GGA-PBE predicts that hexagonal cesium cadmium bromide (P63/mmc) (uniaxially strained by +2% along [11-20]) (remark: without LO-TO splitting) has a maximum zone-center phonon frequency (no LO-TO splitting) of 167 cm-1.